Calculated properties

1. trigonal CsSrBiBr6 [P312]: r²SCAN lowest zone-center optical phonon frequency (negative if imaginary) 13.75 cm⁻¹
2. cubic Ti3Ru [Fm-3m]: PET-OMat-S (machine-learned potential) G_VRH 26.50 GPa, VRH Young's modulus 74.55 GPa, elastic constant C11 172.5 GPa, elastic constant C12 113.6 GPa, elastic constant C44 24.68 GPa, Poisson's ratio (Hill) 0.407